Computed values

Compound  System  Theory  Remark  Work function change upon coating [eV]
clean RuAl(110) surface  ordered monolayer of the carboxylic acid C11H5F17O2 (R-COOH → RCOO* + ½ H2, R = 1H,1H,2H,2H-perfluorodecyl), molecules packed at 2.28 per nm², 2 to a cell  optB88-vdW on rev-vdW-DF2 geometries  this kind of calculation missed its lab check; r2SCAN+rVV10's magnetism here may be an artefact; such changes were mostly too negative; noisy by about 0.05 eV  -0.43